Calculated properties

crystal, symmetry, functional, result
C13H12ClN3O4, C2/c, r²SCAN+rVV10, formation energy per atom -0.12 eV/atom
monoclinic Ag2SiF6, C2/m, DFT (r2SCAN), mh at 11° to the (001) plane normal 7.5 m₀; hole effective mass along [010] 16 m₀; m* of holes at 11° from the a-axis 21 m₀
trigonal ThSnI6, P-31c, r²SCAN+rVV10, cell volume per atom 43.4 Å^3/atom
orthorhombic TiTaNi, Fddd, DFT (r2SCAN), ρλ along the worst axis 17.6 ×10⁻¹⁶ Ω m²; degree of spin polarization of the current -5 %
rhombohedral Sn4SbP2, R-3m, r²SCAN+rVV10, energy width ΔE of the hyperbolic window 0.00 eV; average interband ε₂ between 800 and 2500 nm 66
orthorhombic TaCoZn, Cmcm, DFT (r2SCAN), bulk modulus K 209 GPa
rhombohedral FrGdS2, R-3m, r²SCAN+rVV10, distance between the nearest gadolinium and sulfur atoms 2.80 angstrom; distance between the nearest francium and sulfur atoms 3.54 angstrom
Ga3Cl7, Pna21, r²SCAN+rVV10, number of electrons in occupied 4s states per Ga atom 1.2; centroid of the occupied Ga 4s PDOS (E_VBM = 0) -4.53 eV; number of electrons in occupied 4p states per Ga atom 1.2; number of electrons in occupied 3p states per Cl atom 5.4; centroid of the occupied Cl 3p PDOS (E_VBM = 0) -2.05 eV
tetragonal CdFeTeO6, P42nm, r²SCAN+U, mean Bader effective charge QB of Cd 1.44 e; mean Bader effective charge QB of Fe 2.01 e; mean Bader effective charge QB of Te 3.44 e; mean Bader effective charge QB of O -1.15 e
cubic MoF6, Im-3m, r²SCAN+rVV10, distance between the nearest molybdenum and fluorine atoms 1.83 angstrom
monoclinic K2Ca3Br8, C2/m, r²SCAN+rVV10, ΔE_hull 25 meV per atom; cohesive energy per atom 3.77 eV/atom; mass density 3.00 g/cc
orthorhombic Li2ZnH4, Pnma, hybrid DFT (HSE06), calculated bandgap energy 4.41 eV